Computed values

bare Cu(111), reaction Ru(dmpd)2 → C14H21Ru* + H* (by C-H scission; Ru(dmpd)2 = bis(2,4-dimethylpentadienyl)ruthenium), 1.48 nm² cell, gas at 10 Pa | transition-state theory on rev-vdW-DF2//r2SCAN+rVV10 (remark: this method missed its lab check on sticking probabilities; assumes that the H is carried off) | lg(r_net / s⁻¹) per site, competing pathways excluded, T = 150 °C -4.4 | lg(r_net / s⁻¹) per site, competing pathways excluded, T = 250 °C -3.7 | lg(r_net / s⁻¹) per site, competing pathways excluded, T = 350 °C -3.2 | lg(r_net / s⁻¹) per site, competing pathways excluded, T = 450 °C -2.8
clean Ru(0001), reaction [C4H9S]* + Hf(MeCp)2Me2 → Me* + [C4H9S]Hf(MeCp)2Me (Hf(MeCp)2Me2 = dimethylbis(methylcyclopentadienyl)hafnium) at a full inhibitor layer of butanethiol (bound by BuSH → C4H9S* + ½ H2; 5.7 per nm²), less one molecule per cell,, cell footprint 1.57 nm², gas pressure set to 10 Pa | transition-state theory on r2SCAN+rVV10 (remark: not checked against measurements; from a constrained structure, not a true saddle; the final products' energy is unknown; with estimated vibrations) | lg(r_net / s⁻¹) per site, competing pathways excluded, T = 150 °C -45.9 | lg(r_net / s⁻¹) per site, competing pathways excluded, T = 250 °C -37.6 | lg(r_net / s⁻¹) per site, competing pathways excluded, T = 350 °C -32.0